DFT results

- Cd2Ni3Si in R-3m: LDA (VWN)+SOC density of electronic states g(E) within roughly 0.2 eV on either side of the Fermi level 0.403 states/eV per atom
- tetragonal WPt₂Ni intermetallic in I4/mmm, constrained to the TaPt₂Ni lattice: HSE06 density of electronic states g(E) within roughly 0.2 eV on either side of the Fermi level 0.424 states/eV per atom, spin polarisation near the Fermi level 23.41 %, max. atomic spin moment ms 0.341 μB
- PbSi3CGe3 in R3m: MS2 density of electronic states g(E) within roughly 0.2 eV on either side of the Fermi level 0.038 states/eV per atom
- LaIrGe2Sn in I4mm: r²SCAN+rVV10 density of electronic states g(E) within roughly 0.2 eV on either side of the Fermi level 0.339 states/eV per atom
- ScZrSi2As2 in P4mm: HISS density of electronic states g(E) within roughly 0.2 eV on either side of the Fermi level 0.365 states/eV per atom
- Heusler ScPd₂Sn, uniaxially strained by +2% along [001]: HSE03 density of electronic states g(E) within roughly 0.2 eV on either side of the Fermi level 0.384 states/eV per atom, Fermi velocity averaged over the Fermi surface 6.174 10⁵ m/s
- orthorhombic B₂NAs in Pmn2₁: PBEsol density of electronic states g(E) within roughly 0.2 eV on either side of the Fermi level 0.060 states/eV per atom
- monoclinic ordered NbGe₀.₇₅Sn₀.₂₅ in Pm: PBEsol density of electronic states g(E) within roughly 0.2 eV on either side of the Fermi level 0.637 states/eV per atom
- CsCl-type RuAl, under biaxial strain of -0.5% in the (110) plane: rSCAN density of electronic states g(E) within roughly 0.2 eV on either side of the Fermi level 0.757 states/eV per atom, Fermi velocity averaged over the Fermi surface 5.803 10⁵ m/s
- trigonal VHfS₃Se in P3m1: LDA (VWN) density of electronic states g(E) within roughly 0.2 eV on either side of the Fermi level 0.337 states/eV per atom, spin polarisation near the Fermi level 75.75 %, max. atomic spin moment ms 1.065 μB
- SnGe3 in R-3m, +1% uniaxial strain along [11-20]: r²SCAN density of electronic states g(E) within roughly 0.2 eV on either side of the Fermi level 0.033 states/eV per atom, strain energy 0.825 meV/atom, uniaxial normal stress (compression negative) 1.016 GPa
- Y4FeRuNi2 in I4/mmm, -2.25% biaxial strain in the (110) plane, other dimensions held: MS-B86bl density of electronic states g(E) within roughly 0.2 eV on either side of the Fermi level 0.389 states/eV per atom